First-principles data

| Crystal | Symmetry | Case | Method | E_surf [J/m²] |
|---|---|---|---|---|
| Bi8In3IrTa3SbO28 | P1, No. 1 | (010) surface | r2SCAN | 0.9 |